First-principles data

At the DFT-r2SCAN level, Ag2COSc6 (Fm-3m) (remark: metallic, and in good metals electrons carry most of the heat) shows a K/μ of 1.87, a longitudinal sound velocity vL of 6.07 km s⁻¹, a S-wave velocity VS of 3.39 km s⁻¹, a Debye sound velocity vD of 3.78 km s⁻¹, a Debye characteristic temperature of 432 K and a minimal lattice thermal conductivity (k_min) of 1.1 W m⁻¹ K⁻¹.

At the r²SCAN+rVV10 shifted to the HSE06 gap level, Cs4Sn3Br10 (I4/mmm) shows a calculated optical absorption onset relative to Eg of 0.00 eV, a photon energy at which the direct absorption coefficient reaches 10 μm⁻¹ of 2.16 eV, a direct-transition absorption coefficient α(589 nm) of 9.5 per μm and a maximum theoretical PV efficiency for a 0.5-micrometer-thick absorber (direct absorption only) of 32.9 %.

At the DFT-r2SCAN level, CrRh6Zn5 (Cmmm) shows a volume of 13.3 Å³ per atom.

At the DFT-r2SCAN level, Pu2RuPb (P4/mmm) shows a magnitude of ms(Pu) with SOC of 4.54 μ_B.

According to DFT-r2SCAN, Sr2TiIrO6 (Fm-3m) has an absorptive part of the interband relative permittivity at 3 eV of 7.2 and an absorptive part of the interband relative permittivity at 5 eV of 5.4.

According to DFT-r2SCAN, HfNa2S4Sn (P2/m) has an EFG Vzz (Hf) of -18.7 ×10²¹ V/m², a Hf-site field-gradient asymmetry parameter of 0.30, a magnitude of e²qQ/h at the Hf site of 1523 MHz, a highest Hf NQR frequency of 323 MHz, an EFG Vzz (Sn) of 3.03 ×10²¹ V/m² and a Sn-site field-gradient asymmetry parameter of 0.18.

According to r²SCAN+rVV10, C15H12N4O2 (P-1) has a C–H nearest-neighbor distance of 1.08 Å, an O–N nearest-neighbor distance of 1.24 Å, a C–N nearest-neighbor distance of 1.33 Å and a nearest-neighbour C–C distance of 1.38 Å.

At the DFT-r2SCAN level, barium hexafluorohafnate (BaHfF6) (R-3m) shows a dE_g/dP of 16.4 meV/GPa, a calculated slope of Eg versus the natural logarithm of volume of -0.91 eV, a calculated volume deformation potential of the minimum direct band gap of -0.91 eV and a bulk modulus B of 55.7 GPa.